First-principles data

Hg2LaMg (Fm-3m), +2% uniaxial deformation along [110], cell otherwise fixed by DFT (PBE) -> density of states within about 0.2 eV of the Fermi level 0.505 states/eV per atom, mean Fermi velocity 7.094 10⁵ m/s, energy relative to the unstrained cell 2.437 meV/atom, uniaxial stress, positive in tension 1.498 GPa
ordered Sn0.5Ge0.5O2 (Cmmm), -1.2% [010] uniaxial strain by PET-OMat-S (machine-learned potential) (remark: without LO-TO splitting) -> highest zone-center phonon 754 cm-1